| formula | symmetry | system | theory | remark | result | experimental value |
|---|---|---|---|---|---|---|
| claudetite (As2O3) | P21/c | sheet, 2 layers | PBE+D3(BJ) | - | electron affinity (EA) 2.10 eV | - |
| ordered PtGe0.5Si0.5 (010) | P21/m | t_film = 3.7 Å | RPBE | - | work function Φ 4.66 eV | - |
| GaScO3 | R3c | - | GGA-PBEsol | - | highest Gamma-point phonon wavenumber of the calculated cell 642.8 cm^-1 | - |
| MnS2 | Fd-3m | - | GGA-PBEsol | - | density of states N(E) averaged over approximately E_F ± 0.4 eV 0.397 states/eV per atom; largest atomic spin magnetic moment 2.700 μB | MnS2 (pyrite, Pa-3): ordered moment 5 μB (for Mn) |
| TiN | P63/mmc | neutral Ti vacancy, 36-atom cell, N-rich | PET-OMat-S (machine-learned potential) | - | formation energy E_f 0.94 eV | - |
| AlCrB3 (010) | Cm | t_film = 8.8 Å | GGA-PBE | doubtful: it includes the strain energy of another functional's geometry | surface formation energy 2.41 J m⁻² | - |
| In4Te3 | R-3m | neutral indium vacancy (V(In)) (next to 6 Te), 28-atom cell, In-rich growth conditions | r²SCAN | doubtful | formation energy E_f 0.22 eV | - |
| GeSi2N4 | Imma | neutral germanium vacancy (V(Ge)), 28 atoms per supercell | GGA-PBEsol | - | average nearest-neighbor outward relaxation at the defect site 0.084 Å; maximum change in position of a host atom 0.096 Å | - |
| Ga3PAs2 (010) | Imm2 | t_film = 18.0 Å | PBE+D4 | - | ionization potential (IP) 4.97 eV | - |
| 4H-Ge | P63/mmc | neutral Li interstitial, 32-atom cell, from the pure elements | GGA-PBE | doubtful | formation energy E_f -0.11 eV | - |
| ordered WS1.5Se0.5 | Pm | ultrathin sheet, 1-layer | HSE06@PBE | doubtful | electron affinity (EA) 3.14 eV | - |
| GeSb2Te4 | R3m | ultrathin sheet, 1-layer | DFT-LDA | - | energy of cleavage 0.34 J m⁻² | - |